Calculated properties

O_i in a supercell of m-HfO2(010) between TiN(001) electrode slabs with an added 7.5 O per nm², in monoclinic HfO2, 5.5 Å from the outermost electrode plane at interface 1, 9.4×10¹³ cm⁻² by LAK (remark: one site in one model) → charge state at the electrode Fermi level -2 e, electrons donated by the defect to the electrode (Bader) -0.73, Bader charge on O -1.34 e